- clean TiN(100), reaction [C2H5S2]* + Ru(tmm)(CO)3 → [C2H5S2]Ru(tmm)(CO)2* + CO (Ru(tmm)(CO)3 = tricarbonyl(trimethylenemethane)ruthenium) at a full inhibitor layer of 1,2-ethanedithiol (bound by ethanedithiol → C2H5S2* + ½ H2; 3.4 per nm²), less one molecule per cell,, 1.78 nm² cell: r2SCAN+rVV10 (remark: an unconfirmed saddle; the reference layer relaxed to a lower form) reacting Ru-S distance at the transition state 3.14 Å, reacting Ru-C distance at the transition state 2.61 Å
- clean TiC(100), reaction [C4H9S]* + Ru(tmm)(CO)3 → [C4H9S]Ru(tmm)(CO)2* + CO (Ru(tmm)(CO)3 = tricarbonyl(trimethylenemethane)ruthenium) at a full inhibitor layer of butanethiol (bound by BuSH → C4H9S* + H*; 2.5 per nm²), less one molecule per cell,, 1.21 nm² cell: r2SCAN+rVV10 reacting Ru-S distance at the transition state 3.29 Å, reacting Ru-C distance at the transition state 3.04 Å
- 2×1 reconstruction of Si(100) with one NH$_{2}$ and one H coadsorbed on each dimer and NH$_{2}$ at the same end of every dimer in a row, reaction [C4H9S]* + Ru(tmm)(CO)3 → [C4H9S]Ru(tmm)(CO)2* + CO (Ru(tmm)(CO)3 = tricarbonyl(trimethylenemethane)ruthenium) at a full inhibitor layer of butanethiol (bound by BuSH + NH2* → C4H9S* + NH3; 3.4 per nm²), 1.18 nm² cell: r2SCAN+rVV10 (remark: a spectator ligand has slipped on or left its metal; an unconfirmed saddle) reacting Ru-S distance at the transition state 2.49 Å, reacting Ru-C distance at the transition state 2.77 Å
- pristine Cu(111), reaction [C4H9S]* + Ru(EtCp)(NC4H4) → EtCp* + [C4H9S]Ru(NC4H4) (Ru(EtCp)(NC4H4) = (ethylcyclopentadienyl)(pyrrolyl)ruthenium) at a full inhibitor layer of butanethiol (bound by BuSH → C4H9S* + ½ H2; 6.1 per nm²), less one molecule per cell,, 1.48 nm² cell: r2SCAN+rVV10 (remark: an inhibitor lifts off the surface, over an unknown barrier; an unconfirmed saddle; includes a rearrangement of the surface) reacting Ru-S distance at the transition state 2.41 Å, reacting Ru-C distance at the transition state (shortest of 5) 2.23 Å, reacting Ru-C distance at the transition state (longest of 5) 2.79 Å, reacting C-Cu distance at the transition state 2.72 Å